First-principles data

formula, system, theory, remark, length of the breaking W-O bond in the transition state [Å], total net Bader charge of the adsorbed species in the TS geometry [e], ZPE correction to the forward barrier [eV]
splitting of adsorbed WOF into adsorbed WF and one O adatom on the Si-terminated (112) face of tetragonal WSi₂ precovered with oxygen at an areal density of 9.6 atoms/nm², cell cross-section 1.24 nm^2, rev-vdW-DF2, "the layer has a lower arrangement that the search missed; the barrier may be too high, as the path starts above the reactants' lowest state; the saddle has no imaginary mode on a rigid slab; the surface itself rearranges; the layer rearranges into a higher form than its reference, and a lower one may exist; the search may have missed a lower arrangement of the layer; may include a further rebuilding of the surface; the barrier may be too low, as DFT didn't follow the whole path", 2.12, -0.91, -0.02